DFT results

1. Si(100)-(2×1), with one H on each dimer atom, etch step (*Si)2(*SiH)CH + HCl(g) → (*Si)(*SiH)CH2 + *SiCl (HCl breaking the C-Si back bond; C in place of the reacting Si atom), 1.18 nm² cell: RPBE//r2SCAN+rVV10 (remark: not checked against measurements) adsorption energy of the pre-reaction complex (negative if exothermic) 0.12 eV, product energy relative to the separated reactants 0.34 eV
2. low-cristobalite SiO2(101) carrying 4.9 single (Q³) SiOH groups per 100 Å², reaction O-H* + GeCl4 → O-GeCl3* + HCl (first ligand exchange), calculated in a cell of 1.63 square nanometers: rev-vdW-DF2//r2SCAN+rVV10 (remark: not checked against measurements) energy of adsorption of the unreacted species (exothermic taken as negative) -0.39 eV, reaction energy with reactants and products at infinite separation 0.09 eV, energy of reaction with all products still adsorbed, relative to the isolated reactants -0.30 eV, volatile by-product desorption energy 0.39 eV